Computed values

## short-circuited Ru(0001)/Hf0.5Zr0.5O2(111)/Ru(0001) capacitor with a polar Pca2_1 film, 6 cation planes thick, ordered alloy, hcp Ru strained to fit the film, abrupt single-domain model, polarization counted from cubic fluorite, with 1/2 O added and 1/2 H added for each outermost cation at its top interface, polarized toward the top interface
RPBE on r2SCAN+rVV10 geometries results
remark: not checked against measurements; the film became distorted at an interface; includes any change in the interface's reconstruction
energy change from the stoichiometric interface (relative to O2 and H2 at 0 K, uncorrected): -2.44 eV per OH added